Simulation summary

formula & symmetry & system & functional & remark & result \\
\hline
C1 N2 O1 Sr2 & Ibam & - & HSE06 hybrid DFT & - & computed energy gap 4.26 eV \\
Ag2CdSiSeS3 & Cm & - & G0W0 from r²SCAN & - & lowest direct QP gap from one-shot GW starting from r2SCAN 2.12 eV; offset of the smallest direct gap above the band gap in G0W0 starting from r2SCAN 0.13 eV \\
Au4 Sc1 Sr3 & Im-3m & - & r2SCAN meta-GGA & - & cell volume per atom 24.9 A^3/atom \\
Sr3Ni4Zn4 & Immm & (110) surface, no spin & r2SCAN meta-GGA & - & E_surf 0.83 J/m^2 \\
Ga16 Ru7 Zr6 & Fm-3m & - & r2SCAN meta-GGA & - & total magnetic moment per atom 0.00 μ_B/atom \\
Cs3OBr & Pm-3m & - & the RPA on the bulk modulus (on r²SCAN's orbitals) & - & RPA bulk modulus 18 GPa \\
L10-ordered MnIr & - & double counting: fixed, bands: r2scan, kelvin: 600 & r²SCAN+DMFT at 600 K with a fixed double counting & - & magnetic-ion contribution to the states at the poorer edge of the DMFT gap (0 if there is no gap or a wide band sets it) 0.00 %; mean long-time local moment on manganese in dynamical mean-field theory 2.34 μ_B \\
Nb3 O8 V1 & Cm & - & r2SCAN meta-GGA & - & ΔE_f -2.76 eV atom⁻¹ \\
LiSiB & F-43m & - & HSE06, without spin-orbit coupling & - & computed cell absorber E_g 0.68 eV \\
As1 Ca1 Fe1 O5 & P2_12_12_1 & - & HSE06 hybrid DFT & - & computed smallest direct gap 3.42 eV; calculated density 4.09 g/cm3; E_hull (compound itself excluded from the hull) 51 meV/atom \\
Hf1 O4 V1 & P2/c & - & HSE06 hybrid DFT & the magnetic order is undecided & total magnetic moment per atom 0.00 μ_B/atom \\
NaBa2IO6 & Fm-3m & - & r2SCAN meta-GGA & - & ΔE_f -2.00 eV atom⁻¹ \\
Cl1 F2 O1 P1 & Pnma & (001) surface & r²SCAN+rVV10 & - & E_surf 0.09 J/m^2 \\
As2 Cu3 K2 Rb1 & R-3m & - & r2SCAN meta-GGA & - & calculated density 4.17 g/cm3; E_hull (compound itself excluded from the hull) -15 meV/atom; cohesion energy 2.88 eV atom⁻¹ \\
Li1 Mo2 O4 & Imma & - & r²SCAN+U & - & largest atomic magnetic moment 1.68 μ_B; volume magnetization μ_0M 0.00 T; FM stabilisation energy against the most favourable competing order -103.8 meV per magnetic atom \\
SrCa2P2 & P-3m1 & - & diffusion Monte Carlo on cohesion (with LDA's fixed nodes, against r²SCAN+rVV10) & - & ΔE_coh (DMC − DFT) -0.29 eV atom⁻¹ \\
Br3 Li6 N1 & P2_1/c & - & r2SCAN meta-GGA & - & total magnetic moment per atom 0.00 μ_B/atom \\
O9 Ti1 V3 & C2/m & - & r²SCAN+U & - & calculated density 3.69 g/cm3; E_hull (compound itself excluded from the hull) 46 meV/atom \\
AlVO4-type aluminum orthophosphate & - & - & r2SCAN meta-GGA & - & total magnetic moment per atom 0.00 μ_B/atom \\
Fe2 Pt1 & Fd-3m & - & PBEsol+DMFT at 600 K with a fixed double counting & - & magnetic-ion contribution to the states at the poorer edge of the DMFT gap (0 if there is no gap or a wide band sets it) 0.00 %; mean long-time local moment on iron in dynamical mean-field theory 2.14 μ_B \\
N2 Pr1 U1 & R-3m & - & r2SCAN meta-GGA & - & calculated density 10.56 g/cm3; E_hull (compound itself excluded from the hull) -4 meV/atom; N(E_F) 0.45 per eV per atom \\
Al1 Ba1 In1 Te4 & P4/nbm & - & r²SCAN+rVV10 & - & total magnetic moment per atom 0.00 μ_B/atom \\
Li1 Rb1 Te1 & P4/nmm & - & derived from the RPA on the volume (on r²SCAN's orbitals) & - & theoretical density from the RPA equilibrium volume 3.871 g/cm3 \\
Co2 Nd5 O12 & C2/m & - & HSE06 hybrid DFT & 4f moments left out & largest atomic magnetic moment 1.71 μ_B; volume magnetization μ_0M 0.00 T; FM stabilisation energy against the most favourable competing order -2 meV per magnetic atom \\
MgZr2O5 & Cmcm & - & diffusion Monte Carlo on cohesion (with LDA's fixed nodes) & - & diffusion Monte Carlo cohesive energy 6.96 eV atom⁻¹ \\
Ga1 O1 Zr3 & Cmcm & - & r2SCAN meta-GGA & - & ΔE_f -1.50 eV atom⁻¹ \\
Pb2ZrTiO6 & I4mm & - & r2SCAN meta-GGA & - & ΔE_f -2.62 eV atom⁻¹ \\
HfNb2H4 & I41/a & - & r2SCAN meta-GGA & - & bulk elastic modulus 169 GPa \\
As1 O5 P1 & P2_12_12_1 & - & diffusion Monte Carlo on cohesion (with LDA's fixed nodes) & - & diffusion Monte Carlo cohesive energy 4.69 eV atom⁻¹ \\
Al5 Fe1 & I4/mcm & - & r2SCAN meta-GGA & - & largest atomic magnetic moment 1.28 μ_B; volume magnetization μ_0M 0.00 T; magnitude of the spin polarisation of the Fermi-level density of states 0.00 %; FM stabilisation energy against the most favourable competing order -8 meV per magnetic atom \\
Mn1 O4 Sc2 & Fd-3m & - & HSE06 hybrid DFT & - & ΔE_f -3.22 eV atom⁻¹ \\
Ge1 I3 & Pnma & - & HSE06 hybrid DFT & - & computed smallest direct gap 2.75 eV \\